Compound & Case & Theory & Remark & IIR per cell (E ⊥ surface) [km/mol] \\
\hline
low-cristobalite SiO2(101) (single-silanol coverage: 4.9 nm⁻²) & band of the bend of OH bonded to Ru (one mode per cell) at the reacting site after the step O-Ru(C5H5)* + H2O + H2O → O-Ru(OH)* + CpH + H2O (earlier: RuCp2 binds at O-H and loses Cp as CpH), cell area 1.6 nm² & r²SCAN+rVV10 & not checked against measurements; the product may have lower forms & 8.4 \\